Crystal  Theory  Remark  Segregation energy relative to the most stable site in bulk Ir (negative = favourable) [eV]
hafnium grain-boundary diffusion along the CSL Σ5 (210)[001] symmetric tilt boundary in face-centred cubic iridium  PBEsol  the same calculation in r2SCAN missed its lab check  -0.89